First-principles data

methylated amorphous SiO2 with 2.8 Si-CH3/nm² and 1.4 OH/nm² (model of SiOCH), reaction O-H* + TiI4 → O-TiI3* + HI, 1.45 nm² slab cell, gas phase at 10 Pa by transition-state theory on HSE06-D3(BJ)//r²SCAN+rVV10 (remark: r2SCAN+rVV10 missed its lab check on sticking probabilities; one patch of a glass that a learned potential made; the slab may have a lower form) => Arrhenius activation energy for reaction from the adsorbed state (250 °C) 0.37 eV, log10 of the surface reaction rate constant relative to the adsorbed state, k in s⁻¹, T = 250 °C 8.7, log10(k_rev/s⁻¹) at 250 °C 6.0, log10 of the reaction probability per impingement at T = 250 °C -0.9
Mo(C6H6)2/a-HfO2 with 6.7 surface OH groups per nm², associative (non-dissociative) adsorption at 0.84 nm⁻² by r²SCAN+rVV10 (remark: one small patch, and a learned potential made the glass) => minimum nonbonded H(ads)···Hf(surf) distance 2.89 angstrom, largest change in Mo–C bond distance upon adsorption 0.031 angstrom
niobium at the Σ19 (116)[1-10] symmetric tilt boundary of body-centered cubic Mo, one impurity atom per 0.61 nm² by GGA-PBEsol (remark: the same calculation in r2SCAN missed its lab check) => solute segregation energy to the lowest-energy site from a substitutional site in bulk Mo (negative if bound) -0.40 eV
melt-quenched amorphous InGaZnO4 (quench rate 3 K/ps), Zn atom (bonded to 5 O; to 4 O without the defect; 2.77 Å from the defect) at interstitial H (charge -1; as a hydroxyl; nearest metals In at 2.5 Å, In at 2.5 Å, In at 2.7 Å, Zn at 2.8 Å and Zn at 2.8 Å) by r²SCAN (remark: such values missed their lab check; a learned potential made the glass; it may ionize in a larger cell; metals trap two of the electrons, and in HSE06 such forms are almost never as stable as charge +1; includes a lasting rearrangement of the glass) => C_Q (e²qQ/h) of ⁶⁷Zn -17.9 MHz, ηQ 0.68
interstitial N2 in amorphous InGaZnO_x (In:Ga:Zn = 2:1:1), adjacent to a void, where the charge 0 state is an N2 molecule with no metal bound to either N, Fermi energy at the conduction band edge, relative to gaseous N2 by r²SCAN (remark: a learned potential made the glass; not checked against measurements; without dispersion; one site in one model) => energy required to form the defect in charge state 0 1.15 eV
(100) face of rhodium with one nickel atom incorporated substitutionally in its first atomic layer by rev-vdW-DF2 (remark: this method missed its lab check on pure metals; run without spin, though it may be magnetic) => substitutional formation energy referenced to ferromagnetic solid Ni and to solid Rh -0.02 eV, E_segr from a like site at 3.7 Å depth to this site (negative if exothermic) -0.26 eV
Si(111) with every top Si atom bearing a single H, etch step (*Si)GeH2Cl + HF(g) + H2O(g) → *SiH + GeH2ClF(g) + H2O(g) (HF breaking the last Ge-Si back bond, with H2O as the proton's relay), 1.15 nm² surface cell by r²SCAN+rVV10 => Ge-F separation at the saddle point (bond formed in the reaction) 1.82 angstrom, O-H separation at the saddle point (bond formed in the reaction) 1.05 angstrom, Si-H separation at the saddle point (bond formed in the reaction) 2.82 angstrom, interatomic F-H distance in the activated complex (bond cleaved by the reaction) 1.38 angstrom, interatomic O-H distance in the activated complex (bond cleaved by the reaction) 0.99 angstrom, interatomic Ge-Si distance in the activated complex (bond cleaved by the reaction) 3.31 angstrom
the reaction AlH(CH3)2I* + TiI3* → Al(CH3)2I* + TiHI3* on Al-terminated Al3Ti(110) by harmonic transition-state theory on RPBE//rev-vdW-DF2 (remark: a bond is so stretched that an adsorbate may be little more than its pieces; the saddle is only one stage's, and another may be higher; the barrier may be far too high, as the path may not begin at the reactant's lowest pose; DFT didn't follow the whole path) => log10(kf/s⁻¹) at 200 °C, per site at unit coverages 7.4, log10(kf/s⁻¹) at 300 °C, per site at unit coverages 8.3, log10(kf/s⁻¹) at 400 °C, per site at unit coverages 8.9
La- and Ta-codoped o-HfO2 (Pca2₁), La at 6.25% and Ta at 6.25% of the cation sublattice, zero external stress, one special quasi-random Hf28La2Ta2O64 cell, domain-wall-free switching with interchange of the spacer and polar layers by GGA-PBEsol (remark: not checked against measurements) => energy of the switched state relative to the initial state, with the dopant sites unchanged -3.0 meV per formula unit, half the switched polarization along c 52.5 μC/cm²
wurtzite GaN with Sc on 50% of the cation sites, (0001) film at -2% biaxial strain, one quasi-random Ga24Sc24N48 cell by r²SCAN (remark: not checked against measurements) => unit-cell parameter a 3.316 angstrom, lattice constant c 5.285 angstrom
wurtzite GaN (P63mc), As on Ga's site, charge +2, atom: Ga with 4 N at 1.92 to 2.04 Å, 3.2 Å from the defect by r²SCAN ΔSCF (remark: such values missed their lab check, which had only other elements) => Ga 2p core-level shift relative to the perfect crystal 0.96 eV, Ga 2p initial-state CLS vs. defect-free bulk 0.96 eV, screening contribution to the Ga 2p binding-energy shift with respect to the pristine crystal 0.00 eV
EtCOOH adsorbed on diamond(100)-(2×1), with one H on each dimer atom, associative (non-dissociative) adsorption at 0.99 nm⁻² by HSE06-D3//r²SCAN+rVV10 (remark: not checked against measurements) => adsorbate binding energy Eb (more negative = stronger binding) -0.35 eV